First-principles data

r2SCAN+rVV10 predicts that tetragonal ZrBa$_2$Se$_2$S$_2$ [I4/mmm, no. 139] has a bulk elastic modulus of 59 GPa.
r2SCAN+rVV10 shifted to the HSE06 gap gives monoclinic Tl$_2$B$_2$Se$_7$ [C2/c, no. 15] a long-wavelength limit of the optical refractive index n$_∞$ of 2.70, an optical permittivity ε$_{opt}$ of 7.29, a n at 589 nm of 3.06, a double refraction at long wavelengths of 0.354, a birefringence at 589 nm of 0.481 and an absorption threshold for vertical transitions at α = 1 μm⁻¹ of 2.20 eV.